KMn2Cu2AsSe2 in P4mm was studied in r²SCAN, where its magnetization M equals 0.0 μB per atom.
Within r²SCAN, Ag₂CdGeO₄ in #60 is found to have a magnetization M of 0.0 μB per atom.
Within r²SCAN, CaMn₂N₃ in #13 is found to have a magnetization M of 0.0 μB per atom.
NiRuO₃(OH) in #6 was studied in r2SCAN+U, where its magnetization M equals 0.1 μB per atom.
Within r2SCAN+rVV10, Ta₂SnAs₃ in #8 is found to have a magnetization M of 0.0 μB per atom.
Al3B2 in P-3m1 was studied in r²SCAN, where its magnetization M equals 0.0 μB per atom.
Y₄FeAs₄O in #11 was studied in r2SCAN+rVV10 (remark: the magnetic order is undecided), where its magnetization M equals 0.0 μB per atom.
Sc₃NbN₄ in #164 was studied in r²SCAN, where its magnetization M equals 0.0 μB per atom.
Within r²SCAN, Y₂CrMnC₄ in #31 is found to have a magnetization M of 0.0 μB per atom.
Within r²SCAN, Ca₂Ga(CN₂)₂N in #11 is found to have a magnetization M of 0.0 μB per atom.
ZnPdGa2Te5 in P21 was studied in r2SCAN+rVV10, where its magnetization M equals 0.0 μB per atom.
Cr5B4 in Cmcm was studied in r²SCAN, where its magnetization M equals 0.0 μB per atom.